DFT results

crystal; symmetry; method; result
Ir2FeMo; I4/mmm; r2SCAN meta-GGA; "net magnetization 0.55 T; spin polarization of the density of states at the Fermi level -19 %"
NpPa3K4N8; R-3m; r2SCAN meta-GGA; "electron effective mass in the ab plane 4.6 m_e; me*[001] 21 m_e"
AlAgP2S6; Fdd2; r²SCAN shifted to the HSE06 gap; "absorption threshold for vertical transitions at α = 1 μm⁻¹ 3.46 eV; calculated offset of the absorption onset above the band gap 0.30 eV; absorption threshold for vertical transitions at α = 10 μm⁻¹ 4.17 eV; α_direct at λ = 589 nm 0.00 per μm; limiting efficiency of a 0.5-micrometre-thick solar cell based on the direct absorption spectrum 1.5 %"
SnCdLi2; Fm-3m; r2SCAN meta-GGA; "average atomic basin volume of lithium from Bader analysis 3.6 Å³; average atomic basin volume of cadmium from Bader analysis 28.5 Å³; average atomic basin volume of tin from Bader analysis 38.6 Å³"
FeMnCsCl6; P312; r²SCAN+U+rVV10; "Vzz at the Cs nucleus -7.83 ×10²¹ V/m²; quadrupole asymmetry parameter for cesium 0.00; magnitude of the Cs quadrupole coupling constant 0.649 MHz; highest nuclear quadrupole resonance frequency of cesium 0.139 MHz; Vzz at the Mn nucleus 0.57 ×10²¹ V/m²; quadrupole asymmetry parameter for manganese 0.00"
MgMn2F6; P42/mnm; r²SCAN+U; "number of electrons in occupied 3d states per Mn atom 5.1; manganese 3d band centre (filled states only, valence band top at zero) -1.71 eV; number of electrons in occupied 2p states per F atom 5.8; fluorine 2p band centre (filled states only, valence band top at zero) -4.44 eV"
NiTaB; Cmcm; r2SCAN meta-GGA; "400–700 nm absorption cross section per volume of a sphere in water in the small-particle limit 11 μm²/μm³; 700–1350 nm absorption cross section per volume of a sphere in water in the small-particle limit 3.8 μm²/μm³"
EuNp4N5; R-3m; r2SCAN meta-GGA; m(Eu) 6.57 Bohr magnetons